Computed values

KDyO2 [R-3m]; MS-B86bl (remark: doubtful); density of states within about 0.4 eV of the Fermi energy: 0.690 states/eV per atom